{"formula": "Cr2F11KRa2", "sg": "#139", "xc": "r²SCAN+U shifted to the HSE06 gap", "long-wavelength index of refraction": 1.49, "electronic dielectric constant": 2.21, "refractive index at 589 nm": 1.50, "Δn (long-wavelength limit)": 0.009, "optical anisotropy Δn (589 nm)": 0.009, "Abbe number V_d": 81}
{"formula": "Ca2InMoO6", "sg": "P21/c", "xc": "r²SCAN+U", "ratio of bulk modulus to shear modulus": 2.15, "longitudinal sound velocity [km s⁻¹]": 7.07, "shear sound velocity [km s⁻¹]": 3.79, "average sound speed v_avg [km s⁻¹]": 4.23, "characteristic Debye temperature Θ [K]": 545, "minimum lattice thermal conductivity κ_min [W/m·K]": 1.5}
{"formula": "Ga2MgO6Ti", "sg": "#146", "xc": "r2SCAN", "enthalpy of formation [eV atom⁻¹]": -2.6}
{"formula": "Au2Ba6O", "sg": "#14", "xc": "r2SCAN", "enthalpy of formation [eV atom⁻¹]": -1.0}